Simulation summary

1. Cu8Ag (P-31m), [1-100] axis strained uniaxially by +0.5%: EAM (force field) strain energy 0.115 meV per atom, uniaxial stress (tension positive) 0.584 GPa
2. Al2WZr2 (P4/mbm): HSE12s (remark: without LO-TO splitting) maximum zone-center phonon frequency (no LO-TO splitting) 454 cm⁻¹